Simulation summary

monoclinic BiTeSe3 [P21/m, monoclinic], hole-type charge carriers / HSE06 + spin-orbit coupling / Seebeck coefficient at 600 K and a carrier concentration of 1e+18 cm⁻³: -1 uV/K / Seebeck coefficient at 600 K and a carrier concentration of 1e+19 cm⁻³: -1 uV/K / Seebeck coefficient at 600 K and a carrier concentration of 1e+20 cm⁻³: 0 uV/K / Seebeck coefficient at 600 K and a carrier concentration of 1e+21 cm⁻³: 1 uV/K
HgCd2Te3 [Cmc21], holes / HSE06 + spin-orbit coupling / Seebeck coefficient at 600 K and a carrier concentration of 1e+18 cm⁻³: 544 uV/K / Seebeck coefficient at 600 K and a carrier concentration of 1e+19 cm⁻³: 350 uV/K / Seebeck coefficient at 600 K and a carrier concentration of 1e+20 cm⁻³: 172 uV/K / Seebeck coefficient at 600 K and a carrier concentration of 1e+21 cm⁻³: 51 uV/K
monoclinic Ag3In(AsO4)2 [C2/m, monoclinic], hole-type charge carriers / r2SCAN + spin-orbit coupling (remark: The undoped crystal's own electrons and holes change the coefficient by 10 μV/K or more up to 10¹⁸ per cm³ at 600 K and up to 10¹⁹ at 900 K, and the second set's often at heavier doping and lower temperature too. Those values, of which some even have their sign reversed, hang on the gap, and on giving electrons and holes the same relaxation time. r2SCAN usually makes a gap too narrow. HSE06 gives these bands a gap of 2.00 eV) / Seebeck coefficient at 600 K and a carrier concentration of 1e+18 cm⁻³: 682 uV/K / Seebeck coefficient at 600 K and a carrier concentration of 1e+19 cm⁻³: 580 uV/K / Seebeck coefficient at 600 K and a carrier concentration of 1e+20 cm⁻³: 383 uV/K / Seebeck coefficient at 600 K and a carrier concentration of 1e+21 cm⁻³: 184 uV/K
monoclinic CaHfGeO5 [C2/c, monoclinic], n-type carriers / HSE06 + spin-orbit coupling / Seebeck coefficient at 600 K and a carrier concentration of 1e+18 cm⁻³: -478 uV/K / Seebeck coefficient at 600 K and a carrier concentration of 1e+19 cm⁻³: -283 uV/K / Seebeck coefficient at 600 K and a carrier concentration of 1e+20 cm⁻³: -114 uV/K
defect-spinel aluminium sulphide, n-type carriers / r2SCAN + spin-orbit coupling / Seebeck coefficient at 600 K and a carrier concentration of 1e+18 cm⁻³: -526 uV/K / Seebeck coefficient at 600 K and a carrier concentration of 1e+19 cm⁻³: -333 uV/K / Seebeck coefficient at 600 K and a carrier concentration of 1e+20 cm⁻³: -167 uV/K / Seebeck coefficient at 600 K and a carrier concentration of 1e+21 cm⁻³: -50 uV/K
orthorhombic Sr2ZnHfS5 [Cmc21, orthorhombic], hole-type charge carriers / HSE06 + spin-orbit coupling / Seebeck coefficient at 600 K and a carrier concentration of 1e+18 cm⁻³: 616 uV/K / Seebeck coefficient at 600 K and a carrier concentration of 1e+19 cm⁻³: 420 uV/K / Seebeck coefficient at 600 K and a carrier concentration of 1e+20 cm⁻³: 235 uV/K / Seebeck coefficient at 600 K and a carrier concentration of 1e+21 cm⁻³: 88 uV/K
TmCuSn [P63/mmc], holes / r2SCAN + spin-orbit coupling (remark: The undoped crystal's own electrons and holes change the coefficient by 10 μV/K or more up to 10²¹ per cm³ at 300 K, up to 10²¹ at 600 K and up to 10²¹ at 900 K, and the second set's often at heavier doping and lower temperature too. Those values, of which some even have their sign reversed, hang on the overlap, and on giving electrons and holes the same relaxation time. r2SCAN can close a real gap. In the DFT code and without spin-orbit coupling, HSE06 gives these bands no gap) / Seebeck coefficient at 600 K and a carrier concentration of 1e+18 cm⁻³: -4 uV/K / Seebeck coefficient at 600 K and a carrier concentration of 1e+19 cm⁻³: -4 uV/K / Seebeck coefficient at 600 K and a carrier concentration of 1e+20 cm⁻³: -4 uV/K / Seebeck coefficient at 600 K and a carrier concentration of 1e+21 cm⁻³: -3 uV/K
BaSrYNbO6 [P-1], electrons / HSE06 + spin-orbit coupling / Seebeck coefficient at 600 K and a carrier concentration of 1e+18 cm⁻³: -710 uV/K / Seebeck coefficient at 600 K and a carrier concentration of 1e+19 cm⁻³: -512 uV/K / Seebeck coefficient at 600 K and a carrier concentration of 1e+20 cm⁻³: -317 uV/K / Seebeck coefficient at 600 K and a carrier concentration of 1e+21 cm⁻³: -139 uV/K
triclinic Na2SiO2(OH)2·4H2O [P-1, triclinic], n-type carriers / r2SCAN + spin-orbit coupling / Seebeck coefficient at 600 K and a carrier concentration of 1e+18 cm⁻³: -499 uV/K / Seebeck coefficient at 600 K and a carrier concentration of 1e+19 cm⁻³: -303 uV/K / Seebeck coefficient at 600 K and a carrier concentration of 1e+20 cm⁻³: -127 uV/K
cubic zinc dioxide [Pa-3, cubic], n-type carriers / r2SCAN + spin-orbit coupling / Seebeck coefficient at 600 K and a carrier concentration of 1e+18 cm⁻³: -821 uV/K / Seebeck coefficient at 600 K and a carrier concentration of 1e+19 cm⁻³: -623 uV/K / Seebeck coefficient at 600 K and a carrier concentration of 1e+20 cm⁻³: -424 uV/K / Seebeck coefficient at 600 K and a carrier concentration of 1e+21 cm⁻³: -224 uV/K
Dion–Jacobson RbNdTa2O7 [P4/mmm, tetragonal], hole-type charge carriers / HSE / Seebeck coefficient at 600 K and a carrier concentration of 1e+18 cm⁻³: 759 uV/K / Seebeck coefficient at 600 K and a carrier concentration of 1e+19 cm⁻³: 561 uV/K / Seebeck coefficient at 600 K and a carrier concentration of 1e+20 cm⁻³: 364 uV/K / Seebeck coefficient at 600 K and a carrier concentration of 1e+21 cm⁻³: 178 uV/K
orthorhombic ordered Mg0.5Zn0.5O [Pmc21, orthorhombic], n-type carriers / r2SCAN + spin-orbit coupling / Seebeck coefficient at 600 K and a carrier concentration of 1e+18 cm⁻³: -431 uV/K / Seebeck coefficient at 600 K and a carrier concentration of 1e+19 cm⁻³: -239 uV/K / Seebeck coefficient at 600 K and a carrier concentration of 1e+20 cm⁻³: -85 uV/K
orthorhombic BaSrMgAs2 [Cmc21, orthorhombic], hole-type charge carriers / HSE06 + spin-orbit coupling / Seebeck coefficient at 600 K and a carrier concentration of 1e+18 cm⁻³: 574 uV/K / Seebeck coefficient at 600 K and a carrier concentration of 1e+19 cm⁻³: 379 uV/K / Seebeck coefficient at 600 K and a carrier concentration of 1e+20 cm⁻³: 204 uV/K / Seebeck coefficient at 600 K and a carrier concentration of 1e+21 cm⁻³: 74 uV/K
tetragonal K2Na4Be2O5 [P42/mnm, tetragonal], n-type carriers / r2SCAN + spin-orbit coupling / Seebeck coefficient at 600 K and a carrier concentration of 1e+18 cm⁻³: -480 uV/K / Seebeck coefficient at 600 K and a carrier concentration of 1e+19 cm⁻³: -285 uV/K / Seebeck coefficient at 600 K and a carrier concentration of 1e+20 cm⁻³: -116 uV/K
CaSc2Se4 [P2/m], electrons / HSE06 + spin-orbit coupling / Seebeck coefficient at 600 K and a carrier concentration of 1e+18 cm⁻³: -563 uV/K / Seebeck coefficient at 600 K and a carrier concentration of 1e+19 cm⁻³: -367 uV/K / Seebeck coefficient at 600 K and a carrier concentration of 1e+20 cm⁻³: -189 uV/K / Seebeck coefficient at 600 K and a carrier concentration of 1e+21 cm⁻³: -71 uV/K
Bi3ScS6 [P21/m], holes / r2SCAN + spin-orbit coupling (remark: The undoped crystal's own electrons and holes change the coefficient by 10 μV/K or more up to 10¹⁹ per cm³ at 900 K, and the second set's often at heavier doping and lower temperature too. Those values hang on the gap, and on giving electrons and holes the same relaxation time. r2SCAN usually makes a gap too narrow. HSE06 gives these bands a gap of 1.07 eV) / Seebeck coefficient at 600 K and a carrier concentration of 1e+18 cm⁻³: 597 uV/K / Seebeck coefficient at 600 K and a carrier concentration of 1e+19 cm⁻³: 407 uV/K / Seebeck coefficient at 600 K and a carrier concentration of 1e+20 cm⁻³: 216 uV/K / Seebeck coefficient at 600 K and a carrier concentration of 1e+21 cm⁻³: 80 uV/K
orthorhombic Ti3Sn7O20 [Cmmm, orthorhombic], hole-type charge carriers / r2SCAN + spin-orbit coupling / Seebeck coefficient at 600 K and a carrier concentration of 1e+18 cm⁻³: 643 uV/K / Seebeck coefficient at 600 K and a carrier concentration of 1e+19 cm⁻³: 446 uV/K / Seebeck coefficient at 600 K and a carrier concentration of 1e+20 cm⁻³: 253 uV/K / Seebeck coefficient at 600 K and a carrier concentration of 1e+21 cm⁻³: 95 uV/K
monoclinic dimagnesium nickel tetrahydride, n-type carriers / r2SCAN + spin-orbit coupling / Seebeck coefficient at 600 K and a carrier concentration of 1e+18 cm⁻³: -648 uV/K / Seebeck coefficient at 600 K and a carrier concentration of 1e+19 cm⁻³: -450 uV/K / Seebeck coefficient at 600 K and a carrier concentration of 1e+20 cm⁻³: -256 uV/K / Seebeck coefficient at 600 K and a carrier concentration of 1e+21 cm⁻³: -104 uV/K
triclinic sodium orthotitanate [P-1, triclinic], n-type carriers / r2SCAN + spin-orbit coupling / Seebeck coefficient at 600 K and a carrier concentration of 1e+18 cm⁻³: -523 uV/K / Seebeck coefficient at 600 K and a carrier concentration of 1e+19 cm⁻³: -327 uV/K / Seebeck coefficient at 600 K and a carrier concentration of 1e+20 cm⁻³: -146 uV/K
cubic perovskite cesium strontium trifluoride, n-type carriers / HSE06 + spin-orbit coupling / Seebeck coefficient at 600 K and a carrier concentration of 1e+18 cm⁻³: -485 uV/K / Seebeck coefficient at 600 K and a carrier concentration of 1e+19 cm⁻³: -290 uV/K / Seebeck coefficient at 600 K and a carrier concentration of 1e+20 cm⁻³: -118 uV/K
tetragonal Zr2Ni2AlSb [I-42d, tetragonal], n-type carriers / HSE06 + spin-orbit coupling / Seebeck coefficient at 600 K and a carrier concentration of 1e+18 cm⁻³: -597 uV/K / Seebeck coefficient at 600 K and a carrier concentration of 1e+19 cm⁻³: -425 uV/K / Seebeck coefficient at 600 K and a carrier concentration of 1e+20 cm⁻³: -234 uV/K / Seebeck coefficient at 600 K and a carrier concentration of 1e+21 cm⁻³: -77 uV/K
Cu3SbS4 [Pmn21], holes / r2SCAN + spin-orbit coupling (remark: The undoped crystal's own electrons and holes change the coefficient by 10 μV/K or more up to 10²⁰ per cm³ at 300 K, up to 10²⁰ at 600 K and up to 10²¹ at 900 K, and the second set's often at heavier doping and lower temperature too. Those values, of which some even have their sign reversed, hang on the gap, and on giving electrons and holes the same relaxation time. r2SCAN usually makes a gap too narrow. HSE06 gives these bands a gap of 0.49 eV) / Seebeck coefficient at 600 K and a carrier concentration of 1e+18 cm⁻³: -44 uV/K / Seebeck coefficient at 600 K and a carrier concentration of 1e+19 cm⁻³: -33 uV/K / Seebeck coefficient at 600 K and a carrier concentration of 1e+20 cm⁻³: 70 uV/K / Seebeck coefficient at 600 K and a carrier concentration of 1e+21 cm⁻³: 114 uV/K
Ag2CdSiTe3S [Cm], electrons / r2SCAN + spin-orbit coupling (remark: The undoped crystal's own electrons and holes change the coefficient by 10 μV/K or more up to 10¹⁸ per cm³ at 900 K, and the second set's often at heavier doping and lower temperature too. Those values hang on the gap, and on giving electrons and holes the same relaxation time. r2SCAN usually makes a gap too narrow. HSE06 gives these bands a gap of 1.13 eV) / Seebeck coefficient at 600 K and a carrier concentration of 1e+18 cm⁻³: -352 uV/K / Seebeck coefficient at 600 K and a carrier concentration of 1e+19 cm⁻³: -180 uV/K / Seebeck coefficient at 600 K and a carrier concentration of 1e+20 cm⁻³: -95 uV/K
orthorhombic Ba2Ge5N8 [Pmn21, orthorhombic], hole-type charge carriers / HSE06 + spin-orbit coupling / Seebeck coefficient at 600 K and a carrier concentration of 1e+18 cm⁻³: 735 uV/K / Seebeck coefficient at 600 K and a carrier concentration of 1e+19 cm⁻³: 537 uV/K / Seebeck coefficient at 600 K and a carrier concentration of 1e+20 cm⁻³: 338 uV/K / Seebeck coefficient at 600 K and a carrier concentration of 1e+21 cm⁻³: 136 uV/K